N12 Na2 Zn1 (I-42m) by HSE06, on the structure from r²SCAN, of the electrons alone, at long wavelengths -> birefringence in HSE06 0.434, refractive index in HSE06 1.590
Hg1 O4 P1 Zn1 (P-1) by HSE06, on the structure from r²SCAN, of the electrons alone, at long wavelengths -> birefringence in HSE06 0.273, refractive index in HSE06 1.721
C2 N2 Ni1 (Fmm2) by HSE06, on the structure from r²SCAN, of the electrons alone, at long wavelengths -> birefringence in HSE06 0.476, refractive index in HSE06 1.723
alpha-NaFeO2-type SrHfN2 by HSE06, on the structure from r²SCAN+rVV10, of the electrons alone, at long wavelengths -> birefringence in HSE06 0.152, refractive index in HSE06 2.733
lithium zinc arsenide LiZnAs (P63mc) by HSE06, on the structure from r²SCAN, of the electrons alone, at long wavelengths -> birefringence in HSE06 0.148, refractive index in HSE06 3.333